formula; system; method; remark; oxygen-17 quadrupolar coupling C_Q [MHz]; quadrupolar asymmetry
InGaZnO4 (amorphous, low density, 4.75 g/cm³); "O atom (bonded to 1 In, 1 Ga and 1 Zn; 3.79 Å from the defect) at an O vacancy holding one H (charge +1; as H on metal; the missing O was bonded to 2 Ga and 1 Zn; nearest metals Zn at 2.0 Å, Ga at 2.5 Å, Ga at 3.3 Å, In at 3.6 Å and In at 3.7 Å)"; DFT (r2SCAN); "such values missed their lab check; a learned potential made the glass; includes a lasting rearrangement of the glass"; 3.67; 0.53